First-principles data

amorphous Si<sub>0.5</sub>Mg<sub>0.45</sub>B<sub>0.05</sub>O<sub>0.7</sub>N<sub>0.55</sub>
functional: r2SCAN with HSE06's shift
remark: a learned potential made the glass
computed E<sub>g</sub> (Tauc): 4.68 eV
refractive index at a wavelength of 633 nm: 1.787

amorphous HfO<sub>2</sub>–Ta<sub>2</sub>O<sub>5</sub>–Nb<sub>2</sub>O<sub>5</sub> (70.1 mol% HfO<sub>2</sub>, 19.5 mol% Ta<sub>2</sub>O<sub>5</sub>, 10.4 mol% Nb<sub>2</sub>O<sub>5</sub>)
functional: r2SCAN+rVV10
remark: a learned potential made the glass
ρ: 8.225 g/cm3
E: 123 GPa
mean number of nearest neighbours around a cation: 6.28
bond length averaged over all bonds: 2.058 Å
ΔE<sub>form</sub>: -3.35 eV/atom

amorphous La<sub>2</sub>O<sub>3</sub>-Y<sub>2</sub>O<sub>3</sub>-Sc<sub>2</sub>O<sub>3</sub> (molar ratio 52:33:15)
functional: r2SCAN+rVV10
remark: a learned potential made the glass
ρ: 5.657 g/cm3
E: 93.5 GPa
mean number of nearest neighbours around a cation: 6.24
bond length averaged over all bonds: 2.353 Å
ΔE<sub>form</sub>: -3.73 eV/atom

amorphous Zr<sub>0.57</sub>Si<sub>0.43</sub>O<sub>1.17</sub>N<sub>0.55</sub>
functional: r2SCAN with HSE06's shift
remark: a learned potential made the glass
computed E<sub>g</sub> (Tauc): 3.78 eV
refractive index at a wavelength of 633 nm: 2.150